Simulation summary

amorphous In-Zn-O with In:Zn = 1:1, In atom (bonded to 6 O at 2.11 to 2.31 Å) (the lower in coupling of 2 such), defect-free, quenched sample 5 | r2SCAN with semicore states (remark: such values missed their lab check, which had only other elements; a learned potential made the glass; the sign means little, as η is near 1) | quadrupole coupling constant C_Q of ¹¹⁵In: -121 MHz
amorphous In-Ga-Zn oxide (In:Ga:Zn = 4:1:1), In atom (bonded to 5 O; to 6 O without the defect; 2.76 Å from the defect) at an O vacancy holding one H (charge +1; as H on metal; the missing O was bonded to 4 In; nearest metals In at 2.1 Å, In at 2.2 Å, In at 2.3 Å, In at 2.8 Å and In at 3.8 Å) | LAK on r2SCAN geometries (remark: such values missed their lab check, which had only other elements; a learned potential made the glass) | quadrupole coupling constant C_Q of ¹¹⁵In: -188 MHz
amorphous In-Ga-O with In:Ga = 1:2, In atom (bonded to 6 O at 2.06 to 2.63 Å), defect-free, quenched sample 6 | LAK on r2SCAN geometries (remark: such values missed their lab check, which had only other elements; a learned potential made the glass) | quadrupole coupling constant C_Q of ¹¹⁵In: -246 MHz
amorphous In-Ga-O with In:Ga = 1:5, In atom (bonded to 5 O; to 4 O without the defect; 3.05 Å from the defect) at an O vacancy (charge +2; the missing O was bonded to 1 In and 2 Ga; nearest metals Ga at 2.4 Å, Ga at 2.6 Å, In at 2.6 Å, In at 3.0 Å and Ga at 3.1 Å) | LAK on r2SCAN geometries (remark: such values missed their lab check, which had only other elements; a learned potential made the glass; includes a lasting rearrangement of the glass) | quadrupole coupling constant C_Q of ¹¹⁵In: -305 MHz
amorphous In-Zn-O with In:Zn = 2:1, In atom (neighbours O at 2.13, 2.16, 2.18, 2.21 and 2.61 Å; H at 1.81 Å; nearest metal In at 3.24 Å; 1.81 Å from the defect) at interstitial H (charge -1; as H on metal; nearest metals In at 1.8 Å, In at 1.9 Å, In at 3.0 Å, In at 3.4 Å and Zn at 3.7 Å) | LAK on r2SCAN geometries (remark: such values missed their lab check, which had only other elements; a learned potential made the glass; usually not the lowest form at this charge; includes a lasting rearrangement of the glass) | quadrupole coupling constant C_Q of ¹¹⁵In: 210 MHz | ηQ: 0.86
amorphous In-Ga-Zn-O (In:Ga:Zn = 3:1:2), In atom (bonded to 5 O; 3.95 Å from the defect) at interstitial H (charge -1; as a hydroxyl; nearest metals Ga at 2.4 Å, Ga at 2.5 Å, In at 2.6 Å, In at 2.7 Å and Zn at 3.2 Å) | HSE06 on r2SCAN geometries (remark: such values missed their lab check, which had only other elements; a learned potential made the glass; it may ionize in a larger cell; metals trap two of the electrons, and in HSE06 such forms are almost never as stable as charge +1) | quadrupole coupling constant C_Q of ¹¹⁵In: -86 MHz
amorphous In-Zn-O with In:Zn = 5:1, In atom (neighbours O at 2.10, 2.15, 2.21 and 2.25 Å; H at 1.83 Å; nearest metal In at 3.53 Å; 1.83 Å from the defect) at an O vacancy holding two H (charge 0; as two H on metals; the missing O was bonded to 3 In; nearest metals In at 2.0 Å, In at 2.1 Å, In at 2.2 Å, In at 3.3 Å and Zn at 3.3 Å) | LAK on r2SCAN geometries (remark: such values missed their lab check, which had only other elements; a learned potential made the glass; the sign means little, as η is near 1) | quadrupole coupling constant C_Q of ¹¹⁵In: 248 MHz | ηQ: 0.91
amorphous In-Ga-Zn oxide (In:Ga:Zn = 5:1:6), In atom (with a share of the trapped electrons; neighbours O at 2.05, 2.18 and 2.21 Å; nearest metal In at 2.90 Å; 2.69 Å from the defect) at an O vacancy holding one H (charge -1; as H on metal; the missing O was bonded to 1 In and 2 Zn; nearest metals Zn at 1.9 Å, Zn at 2.0 Å, In at 2.4 Å, In at 2.7 Å and Zn at 2.8 Å) | r2SCAN (remark: such values missed their lab check, which had only other elements; a learned potential made the glass; metals trap two of the electrons, and in HSE06 such forms are almost never as stable as charge +1) | quadrupole coupling constant C_Q of ¹¹⁵In: -279 MHz | ηQ: 0.73
In2O3 in the amorphous phase, In atom (bonded to 6 O; 3.44 Å from the defect) at an O vacancy holding one H (charge +1; as H on metal; the missing O was bonded to 4 In; nearest metals In at 2.0 Å, In at 2.4 Å, In at 2.5 Å, In at 2.6 Å and In at 3.4 Å) | HSE06 on r2SCAN geometries (remark: such values missed their lab check, which had only other elements; a learned potential made the glass) | quadrupole coupling constant C_Q of ¹¹⁵In: 144 MHz
amorphous InGaZnO4 of low density (5.24 g/cm³), In atom (bonded to 5 O; 2.53 Å from the defect) at an O vacancy with one H 3.9 Å away (charge -1; as H on metal; the missing O was bonded to 2 In and 1 Ga; the metals nearest to the vacant site are In at 1.6 Å, In at 2.0 Å, In at 2.9 Å, In at 3.5 Å and Ga at 3.5 Å) | LAK on r2SCAN geometries (remark: such values missed their lab check, which had only other elements; a learned potential made the glass; metals trap two of the electrons, and in HSE06 such forms are almost never as stable as charge +1) | quadrupole coupling constant C_Q of ¹¹⁵In: -148 MHz
amorphous In-Zn-O with In:Zn = 1:5, In atom (bonded to 6 O; 2.74 Å from the defect) at interstitial H (charge +1; as a hydroxyl; nearest metals Zn at 2.3 Å, Zn at 2.4 Å, In at 2.5 Å, In at 2.7 Å and Zn at 2.9 Å) | HSE06 on r2SCAN geometries (remark: such values missed their lab check, which had only other elements; a learned potential made the glass) | quadrupole coupling constant C_Q of ¹¹⁵In: -251 MHz
amorphous In-Ga-O with In:Ga = 3:1, In atom (bonded to 6 O; 3.66 Å from the defect) at interstitial H (charge +1; as a hydroxyl; nearest metals Ga at 2.5 Å, In at 2.6 Å, In at 2.9 Å, In at 3.0 Å and In at 3.1 Å) | LAK on r2SCAN geometries (remark: such values missed their lab check, which had only other elements; a learned potential made the glass; the sign means little, as η is near 1) | quadrupole coupling constant C_Q of ¹¹⁵In: -332 MHz
amorphous In-Zn-O with In:Zn = 1:2, In atom (bonded to 6 O; 4.00 Å from the defect) at an O vacancy holding one H (charge +1; as H on metal; the missing O was bonded to 2 In and 2 Zn; nearest metals Zn at 1.9 Å, In at 2.1 Å, In at 2.2 Å, Zn at 2.7 Å and Zn at 3.4 Å) | HSE06 on r2SCAN geometries (remark: such values missed their lab check, which had only other elements; a learned potential made the glass; includes a lasting rearrangement of the glass) | quadrupole coupling constant C_Q of ¹¹⁵In: 306 MHz
amorphous In-Ga-Zn-O (In:Ga:Zn = 3:2:1), In atom (bonded to 6 O; 3.39 Å from the defect) at interstitial H (charge -1; as H on metal; nearest metals Ga at 1.6 Å, Zn at 1.8 Å, Ga at 2.9 Å, Ga at 3.2 Å and In at 3.4 Å) | HSE06 on r2SCAN geometries (remark: such values missed their lab check, which had only other elements; a learned potential made the glass; usually not the lowest form at this charge) | quadrupole coupling constant C_Q of ¹¹⁵In: 149 MHz
amorphous In-Ga-Zn-O (In:Ga:Zn = 5:1:3), In atom (bonded to 5 O; 2.83 Å from the defect) at interstitial H (charge +1; as a hydroxyl; nearest metals In at 2.6 Å, In at 2.6 Å, In at 2.7 Å, In at 2.7 Å and In at 2.8 Å) | LAK on r2SCAN geometries (remark: such values missed their lab check, which had only other elements; a learned potential made the glass; the sign means little, as η is near 1) | quadrupole coupling constant C_Q of ¹¹⁵In: -214 MHz
amorphous In-Ga-Zn-O (In:Ga:Zn = 10:1:1), In atom (bonded to 5 O at 2.03 to 2.30 Å), defect-free, quenched sample 7 | r2SCAN with semicore states (remark: such values missed their lab check, which had only other elements; a learned potential made the glass) | quadrupole coupling constant C_Q of ¹¹⁵In: 327 MHz